r2SCAN gives Zn4CdSe4Te [#8] a hole mass (harmonic mean over directions) of 0.281 m_e.
r2SCAN gives rutile RuO2 (ε_biax = -1.5% in the (110) plane) a strain normal to the (110) plane of 0.769 %.
PET-OMAD-S (machine-learned potential) predicts that Si3GeSn2 [#119] (ε_biax = +3% in the (001) plane) has a volume of 25.6 Å³ per atom.
TM gives the barium tin lead oxide Ba2SnPbO6 [#146] a hole mass (harmonic mean over directions) of 2.567 m_e.
r2SCAN+SOC gives the niobium molybdenum silicide NbMoSi2 [#44] a volume of 16.0 Å³ per atom.
TPSS gives In4Se5S [#6] (remark: doubtful: it includes the strain energy of another functional's geometry) an energy of formation of -0.54 eV per atom.
PET-OMat-S (machine-learned potential) gives the vanadium thallium fluoride VTl2F4 [#139] a volume of 18.2 Å³ per atom.
r2SCAN predicts that the indium gallium aluminum arsenide In2GaAl3As6 [#157] (remark: doubtful) has a static permittivity of 11.9.